We ran r2SCAN+rVV10 on OsSbO5 (No. 14) and found that its volume is 11.1 Å³ per atom.
When Sr3AgNb3O11 (Cmc21) is calculated with r²SCAN, the net magnetic moment is 0.00 μB per atom.
When the NiRb2As2 (010) surface (No. 63) (non-spin-polarized) is calculated with r²SCAN, the ionization potential is 1.21 eV.
We ran r²SCAN on AlPtHfLi (No. 216) and found that its density is 10.52 g/cm³, its energy above competing phases is 323 meV/atom, its cohesive energy is 4.95 eV/atom and its states at Fermi level is 0.45 per eV per atom.
When Al2Co5Te3 (No. 194) is calculated with r2SCAN+rVV10 (remark: the magnetic order is undecided), the largest atomic moment is 1.86 μB, the magnetisation is 0.45 T, the size of the spin polarisation at Fermi level is 27 % and the lead of parallel spins over the best other order is 0.0 meV per magnetic atom.
When CrMo4TiZr2N3 (No. 123) is calculated with r²SCAN, the bulk modulus is 236 GPa.
We ran HSE06 on Be4As2Te (P42/nmc) and found that its calculated least direct gap is 1.23 eV.
When Pt3Ir3Zr2 (No. 194) is calculated with r²SCAN, the bulk modulus is 265 GPa.
We ran PBEsol+DMFT at 600 K with a fixed double counting, paramagnetic on HfCrAs (P-62m) (double counting: fixed, bands: pbesol, kelvin: 600) and found that its paramagnet's gap by DMFT is 0.0 eV, its mass enhancement by DMFT is 2.86, its electronic heat capacity coefficient γ by DMFT, per formula unit is 21.0 mJ/(mol K²), its lasting local moment by DMFT is 1.67 μB and its instantaneous local moment by DMFT is 2.58 μB.
When MoZrBa2O6 (No. 123) is calculated with r2SCAN+U, the density is 6.52 g/cm³, the energy above competing phases is 17 meV/atom and the states at Fermi level is 0.08 per eV per atom.
When GaYSrTe4 (No. 2) is calculated with r²SCAN, the formation energy is -1.27 eV per atom.
We ran r2SCAN+rVV10 on the Hg2AuRh3Y2 (112) surface (No. 47) and found that its surface energy is 1.47 J/m².